First-principles data

With r²SCAN, we obtain for N_O in amorphous Ga-Zn oxide (Ga:Zn = 1:1) (at an O site with original bond lengths of 1.85 and 1.89 Å (Ga–O) and 1.97 Å (Zn–O)) (remark: a learned potential made the glass; not checked against measurements, and a related check on crystals missed; one site in one model; includes a lasting rearrangement of the glass) an O-vacancy filling reaction energy vs. ½N2 (q_empty = 0, q_filled = -1, EF at CBM, favorable below zero) of -0.83 eV and an O-vacancy filling reaction energy vs. ½N2 (q_empty = +2, q_filled = -1, EF at CBM, favorable below zero) of -0.72 eV.

Calculations on Cl on O's site in amorphous Ga-Zn oxide (Ga:Zn = 5:1) (at an O site originally bonded to Ga at 1.85 Å, Ga at 1.85 Å, Ga at 1.89 Å) with HSE06 (remark: a learned potential made the glass; not checked against measurements; one site in one model; a lower form of another sort isn't counted) yield an O-vacancy filling reaction energy vs. ½Cl2 (q_empty = 0, q_filled = +1, EF at CBM, favorable below zero) of 0.05 eV and an O-vacancy filling reaction energy vs. ½Cl2 (q_empty = +2, q_filled = +1, EF at CBM, favorable below zero) of -0.29 eV.

With HISS, we obtain for Cl_O in amorphous In-Zn oxide (In:Zn = 2:1) (on an O site originally bonded to Zn (1.87 Å), In (2.04 Å), Zn (2.05 Å)) (remark: a learned potential made the glass; not checked against measurements; one site in one model; includes a lasting rearrangement of the glass) an O-vacancy filling reaction energy vs. ½Cl2 (q_empty = 0, q_filled = +1, EF at CBM, favorable below zero) of -2.23 eV and an O-vacancy filling reaction energy vs. ½Cl2 (q_empty = +2, q_filled = +1, EF at CBM, favorable below zero) of -3.89 eV.

Calculations on substitutional Cl at the O site in amorphous InGaZnO4 quenched at 270 K/ps (mean of the values at the individual sites) with HSE06 (remark: a learned potential made the glass; not checked against measurements) yield an O-vacancy filling reaction energy vs. ½Cl2 (q_empty = 0, q_filled = +1, EF at CBM, favorable below zero) of -1.92 eV.

Calculations on Cl_O in amorphous In-Ga oxide (In:Ga = 3:1) (site: O, original bond lengths: O–Ga 1.89 and 1.98 Å, O–In 2.15 and 2.45 Å) with HISS (remark: a learned potential made the glass; not checked against measurements; one site in one model; includes a lasting rearrangement of the glass) yield an O-vacancy filling reaction energy vs. ½Cl2 (q_empty = 0, q_filled = +1, EF at CBM, favorable below zero) of -2.13 eV and an O-vacancy filling reaction energy vs. ½Cl2 (q_empty = +2, q_filled = +1, EF at CBM, favorable below zero) of -1.13 eV.

With HSE06 (relaxed in HSE06), we obtain for F on O's site in amorphous Ga-Zn oxide (Ga:Zn = 2:1) (at an O site originally bonded to Ga at 1.82 Å, Ga at 1.95 Å, Zn at 1.98 Å) (remark: a learned potential made the glass; not checked against measurements; one site in one model) an O-vacancy filling reaction energy vs. ½F2 (q_empty = 0, q_filled = +1, EF at CBM, favorable below zero) of -3.84 eV and an O-vacancy filling reaction energy vs. ½F2 (q_empty = +2, q_filled = +1, EF at CBM, favorable below zero) of -4.76 eV.